{"compound": "Ca4O3F2 (001) surface", "space_group": "C2/m, no. 12", "system": "film thickness 14.3 Å", "method": "r2SCAN+D4", "E_vac − E_CBM [eV]": 0.82}
{"compound": "CsRb2LaF6 (010) surface", "space_group": "C2/m, no. 12", "system": "film thickness 14.0 Å", "method": "r2SCAN+SOC", "E_vac − E_CBM [eV]": 1.26}
{"compound": "SrCaHgP2 (100) surface", "space_group": "Cmc2_1, no. 36", "system": "film thickness 8.5 Å", "method": "vdW-DF-C09", "E_vac − E_CBM [eV]": 2.89}
{"compound": "Ca4PbTe5 (100) surface", "space_group": "I4/mmm, no. 139", "system": "film thickness 4.5 Å", "method": "HSE06", "E_vac − E_CBM [eV]": 2.84}
{"compound": "BaGaAl", "space_group": "P4/nmm", "system": "(100) surface, 4.4 Å film", "method": "PBEsol+D3(BJ)", "E_vac − E_CBM [eV]": 2.58}
{"compound": "HgTlCl", "system": "thin film exposing the (100) face, slab thickness of about 9 Å, surface indexed in the ordered cell", "method": "HSE06", "E_vac − E_CBM [eV]": 3.68}
{"compound": "As2Se3", "space_group": "C2/m, no. 12", "system": "2D sheet, 2 ML", "method": "HSE06@PBE", "E_vac − E_CBM [eV]": 4.21}
{"compound": "SrCu2SiS4 (100) surface", "space_group": "I-42m, no. 121", "system": "film thickness 9.2 Å", "method": "HSE06", "E_vac − E_CBM [eV]": 3.19}
{"compound": "Cs2CuMnCl6 (100) surface", "space_group": "I4/mmm, no. 139", "system": "film thickness 3.6 Å", "method": "r²SCAN", "E_vac − E_CBM [eV]": 5.02}
{"compound": "HfSTe", "space_group": "P3m1, no. 156", "system": "2D sheet, number of layers: 1", "method": "r2SCAN+D3(BJ)", "E_vac − E_CBM [eV]": 4.60}
{"compound": "Zn2SeTe (110) surface", "space_group": "I-42d, no. 122", "system": "film thickness 14.5 Å", "method": "N12-SX", "E_vac − E_CBM [eV]": 3.22}
{"compound": "Pb2CdSTe2 (11-20) surface", "space_group": "P-3m1, no. 164", "system": "film thickness 4.3 Å", "method": "PBEsol", "E_vac − E_CBM [eV]": 3.85}